solid Dy(thd)3(bipy), molecular solid crystallizing in P-1, primitive cell containing 2 formula units
functional: r²SCAN-D4//rev-vdW-DF2
remark: the same calculation in rev-vdW-DF2 missed its lab check on differences between like compounds
static-lattice sublimation energy: 181.8 kJ/mol
Δ_subH at 298 K: 177.5 kJ/mol
van der Waals (D4) contribution to the static-lattice sublimation energy: 138.1 kJ/mol

reactant complex (RC) of the protolysis WBr5(g) + N2H4(g) → W(NH2NH)Br4(g) + HBr(g), doublet spin state
functional: PW6B95-D3(BJ)//ωB97X-D3(BJ)
remark: not checked against measurements; strong spin-orbit coupling is left out
enthalpy change from the free reactants at 298 K: -120.4 kJ/mol

α-cristobalite SiO2(101) surface with 4.9 single silanol groups per nm², C atom (in a molecule with no bond to the surface; bonded to 3 H and C; one of 3 alike) of intact adsorbed tBuNH2, surface coverage 0.61 nm⁻²
functional: r²SCAN ΔSCF on r²SCAN+rVV10 geometries
remark: not checked against measurements
core-level C 1s binding-energy shift (relative to C bonded to 3 H and C in gaseous tBuNH2): 0.06 eV
initial-state part of the C 1s shift (relative to C bonded to 3 H and C in gaseous tBuNH2): 0.63 eV
final-state (screening) part of the C 1s shift (relative to C bonded to 3 H and C in gaseous tBuNH2): -0.57 eV

hydroxylated α-phase Al2O3(0001) at 15.3 bridging OH per nm², reaction O-H* + Y(MeCp)3 → O-Y(MeCp)2* + MeCpH (first ligand exchange), in-plane supercell area of 1.37 nm²
functional: r²SCAN+rVV10
remark: not checked against measurements; a ligand has slipped in that state
initial-state adsorption energy ΔE_ads (negative if energetically favourable): -1.04 eV

cubic Sc2O3 [Ia-3], Mg on Sc's site next to interstitial H, in its lowest form at each charge
functional: r²SCAN
remark: the pair may not be bound; not checked against measurements
lowest principal value of the force dipole tensor at defect charge q = -2, Fermi level at the top of the valence band (positive when it dilates the crystal): 1.7 eV
middle of the three eigenvalues of the elastic dipole P, charge state q = -2, Fermi level pinned at the VBM, P > 0 for expansion: 3.6 eV
P1 in the -2 charge state for EF = Ev (elastic dipole principal values ordered P1 ≥ P2 ≥ P3, positive for dilatation of the crystal): 4.9 eV

aqueous conversion of [Ru(C3H2O4)(OH)(H2O)4]⁻ (octahedral, singlet, ligand bound by 1 carboxyl O) to [Ru(C3H2O4)(OH)(H2O)3]⁻ (octahedral, singlet, ligand bound by 2 carboxyl O), balanced by liquid water; ligand, in any protonation state: malonate
functional: r²SCAN-D4/SMD//B3LYP-D4 with no outer waters
remark: not checked against measurements
standard ΔG at 25 °C: -15.9 kJ/mol

MoN [Pnma], P trapped at a vacancy of Mo, P next to 3 N, including the vacancy's formation, P taken from PH3 with release of H2, removed Mo referred to the pure element
functional: RPBE on rescaled r²SCAN geometries
remark: not checked against measurements; the defect's cell may have distorted, which slightly raises its energy
energy of solution ΔE_sol (ZPE not included): 3.52 eV
E_sol incl. r2SCAN ZPE: 3.36 eV

ZrSi2 (zirconium disilicide) [No. 63], vacancy-mediated Sb diffusion, replacing Si, paired with a vacancy on the Si sublattice, axis lengths c < a < b
functional: r²SCAN
remark: not checked against measurements; activation energies built on it missed their lab check
activation energy for migration within the (010) plane: 1.05 eV
upper bound on the migration barrier for three-dimensional diffusion: 2.47 eV
peak energy of the highest impurity–vacancy exchange step, measured from the most strongly bound impurity–vacancy pair: 0.77 eV

near-interface N_O in an a-HfO2/a-In3GaZn2O8 stack, 6.4 Å into the amorphous In3GaZn2O8 from interface 1, at a site bonded to 1 Ga + 2 In + 1 Zn, Fermi level at the VBM of amorphous In3GaZn2O8, against N2 molecules and O2 molecules
functional: HISS
remark: one site in one model; includes a wider rearrangement of the stack; not converged with the cell's size; its depth differs with its charge; not checked against measurements
E_form(q = +5): -4.72 eV
E_form(q = +4): -3.42 eV

amorphous In-Ga-Zn oxide (In:Ga:Zn = 1:3:2), In atom (bonded to 5 O; 3.77 Å from the defect) at an O vacancy with one H 3.8 Å away (charge -1; as H on metal; the missing O was bonded to 3 Ga; the metals nearest to the vacant site are Ga at 1.4 Å, In at 2.1 Å, Zn at 2.4 Å, Ga at 3.3 Å and Ga at 3.4 Å)
functional: LAK on r²SCAN geometries
remark: such values missed their lab check, which had only other elements; a learned potential made the glass; metals trap two of the electrons, and in HSE06 such forms are almost never as stable as charge +1
QCC C_Q for In-115: -297 MHz

Ge(OH)3-OSiH3 + HF2⁻ reaction (aqueous, Ge-O cleavage, SiGe oxide cluster model), without additional explicit water molecules, etchant 1 mol L⁻¹, associative route
functional: ωB97M-V/SMD//B3LYP-D4
remark: this method missed its lab check; with so few waters the separated reactants lie too high, so the etchant seems too reactive
free energy of the pre-reaction complex with respect to the isolated reactants at 25 °C: -3.4 kJ/mol
first transition-state free energy referenced to the reactants at infinite separation (germanium–fluorine bond formation, 25 °C): 1.7 kJ/mol
G(adduct intermediate) − G(separated reactants) at 25 °C: -8.3 kJ/mol
ΔG(separated reactants → TS2) for Ge–O bond cleavage with transfer of hydrogen at 25 °C: 21.7 kJ/mol
ΔG of the product complex vs. separated reactants (25 °C): -29.8 kJ/mol

antipolar o-Hf0.5Zr0.5O2 (Pbca) with 6.25% of cation sites occupied by Ga and 6.25% by P, 0 GPa, Hf14Zr14Ga2P2O64 quasirandom supercell, single configuration
functional: LDA
remark: not checked against measurements
E − E_Pca2_1: 23.6 meV per formula unit

Zn2SnO4 (P4122) doped to 1.5×10²¹ cm⁻³ with Zr on the Zn sublattice (6.25% of sites), neutral dopants periodically arranged on sites of symmetry 2 with 6-fold oxygen coordination, undoped lattice constants from r2SCAN, SOC omitted
functional: TASK on r²SCAN geometries
remark: the same calculation in HSE06 missed its lab check; another form is close in energy, and other methods may prefer it
increase in the optical gap ΔEg,opt (undoped host, rigid bands, equal electron density): 1.800 eV
optical effective mass m*_opt from rigidly filling the undoped host's conduction band with as many electrons: 0.619 m_e
unscreened free-carrier plasma energy from rigid filling of the undoped host's conduction bands to the same electron concentration: 2.62 eV

A-type lanthanum(III) oxide, La-site Ti (Ti(La)), overall spin moment 0 μB when the defect charge is +1, 1 μB when it is 0
functional: HISS
remark: such barriers missed their lab check, and real ones can be far lower
classical electron capture barrier at charge +1 from the configuration coordinate diagram: 0.00 eV
Marcus barrier for electron capture in charge state +1: 0.00 eV

monoclinic ZrO2 [P21/c], Cl on O's site next to N on O's site, charge +3, spin 1/2, on the O site with 3 Zr at a mean 2.09 Å and the O site with 3 Zr at a mean 2.09 Å, about C1 symmetry, nucleus: Zr with 6 O at 2.07 to 2.34 Å and 1 N at 2.26 Å, 2.26 Å from the atom with the most spin
functional: DD-PBE0 on HSE06 geometries
remark: the isotropic part lacks core polarization
Zr-91 spin-dipolar hyperfine constant A_dip (A∥ = A_iso + 2A_dip): -0.82 MHz

reaction SiH3CH3* → CH3* + SiH3* on Si-terminated PtSi(011) (axes b < a < c) precovered with 5.1 F per nm², in-plane cell area 1.58 nm²
functional: rev-vdW-DF2
remark: this method missed its lab check on clean surfaces' barriers; it may split as it lands
activation energy from the adsorbed reactant: 2.10 eV

Mo (molybdenum) [No. 229], brittle cleavage on a (100) plane containing an interstitial fluorine layer, 2.52 F atoms/nm² (1 per 4 primitive surface cells), charge-neutral supercell, cleaved between atomic layers 1.58 Å apart
functional: RPBE on rescaled r²SCAN geometries
remark: not checked against measurements; may be of another magnetic state
change in rigid work of separation per F atom relative to the pure crystal: -5.54 eV
maximum traction under rigid separation (estimated at the r2SCAN peak-traction opening): 25.6 GPa
peak traction change Δσ_max/σ_max,0 relative to the pure crystal (estimated at the r²SCAN peak opening): -31.0 %

4H-silicon carbide, F interstitial defect paired with Si-site B (F(i)–B(Si)), 4H polytype, charge -1, spin 1/2, on the quasi-cubic site of Si, about C1 symmetry, nucleus: Si with 4 C at 1.80 to 1.91 Å, 1.8 Å from the atom with the most spin
functional: r²SCAN on HSE06 geometries
remark: this charge is never the stable one
Voronoi atomic spin population ρ: 0.043 electrons

amorphous In-Zn oxide (In:Zn = 1:1), In atom (neighbours O at 2.17, 2.20, 2.20, 2.23, 2.30 and 2.45 Å; nearest metal In at 3.03 Å), defect-free, quenched sample 5
functional: HSE06 ΔSCF on r²SCAN geometries
remark: not checked against measurements; a learned potential made the glass
In 3d core-level binding energy shift relative to the In average in the defect-free film: 0.46 eV

polar orthorhombic hafnium dioxide [No. 29], Hf-site Zr paired with Hf-site Sc (Zr(Hf)–Sc(Hf)), charge 0, spin 1/2, about C1 symmetry, nucleus: Sc with 7 O at 2.11 to 2.30 Å, part of the defect, 2.16 Å from the atom with the most spin
functional: DD-PBE0 on HSE06 geometries
remark: not checked against measurements; the electron may be partly the host's own
nuclear quadrupole coupling constant of ⁴⁵Sc: 9.31 MHz

Pd3Be [No. 63], single-crystalline, specularity parameter p = 0, average over crystal orientations
functional: r²SCAN + a Boltzmann size-effect model
remark: not checked against measurements; its bulk resistivity comes from a calculation that missed its lab check
electrical resistivity as a 5 nm thin film at 295 K: 17.0 uOhm cm
electrical resistivity as a 10 nm thin film at 295 K: 11.7 uOhm cm
electrical resistivity as a 20 nm thin film at 295 K: 8.73 uOhm cm
electrical resistivity as a 50 nm thin film at 295 K: 6.83 uOhm cm

a-Ga-Zn-O (cation ratio Ga:Zn = 5:1), Ga atom (bonded to 4 O at 1.83 to 1.84 Å), sample 6, generated by quenching, no defect introduced
functional: HSE06 on r²SCAN geometries
remark: such values missed their lab check; a learned potential made the glass
⁷¹Ga quadrupolar coupling constant C_Q: 12.2 MHz

ZrSiO4 [I41/amd], N on O's site next to N on O's site, charge -1, spin 1/2, about C1 symmetry, nucleus: Zr with 7 O at 2.13 to 2.30 Å and 1 N at 2.16 Å, 2.16 Å from the atom with the most spin
functional: DD-PBE0 on HSE06 geometries
remark: this charge is never the stable one
Voronoi atomic spin population ρ: 0.001 electrons

substrate-free HfO2 film with a thickness of 6 cation layers, cut parallel to the (100) plane of the polar Pca21 crystal, polar axis c, 1×2 cell, bare, doped with 1 Al for Hf and 1 interstitial H per 51 Å² cell, dopants in the middle layers
functional: r²SCAN+rVV10
remark: not checked against measurements; the doped film is only metastable
mean Δ bond vector, doped vs undoped, cation layer 1 from the surface, symmetrized over both faces: 0.07 Å
mean Δ bond vector, doped vs undoped, cation layer 2 from the surface, symmetrized over both faces: 0.13 Å
mean Δ bond vector, doped vs undoped, cation layer 3 from the surface, symmetrized over both faces: 0.15 Å

amorphous In-Zn oxide (In:Zn = 1:3), O atom (bonded to 5 Zn; 2.97 Å from the defect) at an O vacancy (charge +2; the missing O was bonded to 1 In and 2 Zn; nearest metals Zn at 2.2 Å, In at 2.2 Å, Zn at 2.2 Å, Zn at 2.5 Å and Zn at 2.8 Å)
functional: r²SCAN
remark: not checked against measurements; a learned potential made the glass; without the cell's charged background, about 0.2 eV higher per unit of positive charge; with the core hole its sign may differ
initial-state O 1s core-level shift (CLS) from the mean O binding energy in the defect-free film: -0.14 eV
initial-state O 1s core-level binding energy shift relative to the same atom in the defect-free structure: -0.09 eV

pristine tungsten (110) substrate, surface W atom (bonded to 10 W, and to Sn of the adsorbate; level with the adsorbate-free surface's top heavy atom; one of 2 alike) beside reacted SnCl4 (split into Sn (on W) and 4 × Cl (on W)), surface coverage 0.88 nm⁻²
functional: r²SCAN ΔSCF on r²SCAN+rVV10 geometries
remark: its lab check passed, but had no case like this; other products may be lower
BE(W 4f7/2) relative to the Fermi edge with single-line experimental calibration: 31.02 eV
W 4f7/2 binding energy shift relative to the substrate peak: -0.37 eV
W 4f7/2 CLS in the initial-state approximation, relative to the substrate peak: -0.30 eV
screening component of the substrate-referenced tungsten 4f7/2 binding-energy shift: -0.07 eV

wurtzite GaN [P63mc], Cd on Ga's site next to a vacancy of N, charge +2, atom: Ga with 3 N at 1.87 to 1.88 Å, 2.3 Å from the defect
functional: r²SCAN ΔSCF
remark: such values missed their lab check, which had only other elements
Ga 2p core-electron binding energy shift (ΔCEBE) relative to the pristine lattice: 1.62 eV
initial-state term of ΔEB(Ga 2p) (defective minus perfect crystal): 1.79 eV
final-state term of the Ga 2p CLS (referenced to the defect-free bulk): -0.17 eV

Sb-site-doped AlSb (F-43m) with 5.4×10²⁰ Se atoms per cm³ (3.12% of that sublattice), periodic supercell, dopant charge state q = 0, undoped r2SCAN+rVV10 cell parameters, site point group -43m
functional: r²SCAN
remark: not checked against measurements
⟨dNN⟩ around Se: 2.610 Å
Se displacement from the substitutional site: 0.00 Å
mean bond distance between the atom to be replaced and its first neighbours in the perfect host crystal: 2.667 Å

RhSi (rhodium silicide) [No. 62], C interstitial defect (C(i)), energetically most favorable site, C supplied by CH4 precursor, H2 given off
functional: RPBE on rescaled r²SCAN geometries
remark: not checked against measurements
energy of solution ΔE_sol (ZPE not included): 4.54 eV
E_sol incl. r2SCAN ZPE: 4.00 eV

β-gallia [No. 12], vacancy on the O sublattice paired with Ga-site Be (V(O)–Be(Ga)), lowest-energy configuration for each charge state
functional: DD-r²SCAN
remark: its two charges lie on unlike sites or axes; not checked against measurements
E(+1/-1) - E_VBM: 4.32 eV
dε(+1/-1)/dP, referenced to the VBM: 7 meV/GPa
pressure coefficient of the depth of the (+1/-1) charge transition level below the conduction band edge: 38 meV/GPa

neutral THF loss from gaseous Co(CO)2(NO)(thf) upon electron attachment to give Co(CO)2(NO)⁻, thf: tetrahydrofuran
functional: r²SCAN-D4//ωB97X-D3(BJ)
remark: not checked against measurements
thermochemical threshold Eth(0 K): -1.19 eV

Pca2₁ Hf0.5Zr0.5O2 with 6.25% Ca on cation sites, compensated by vacancies on 3.12% of O sites, in-plane lattice fixed to the polar phase's (001) plane at 0% biaxial strain, most stable orientation of this phase, one Hf15Zr15Ca2O62 special quasirandom structure
functional: PBEsol
remark: not checked against measurements
relative energy with respect to the ferroelectric Pca2_1 film: 0.0 meV per formula unit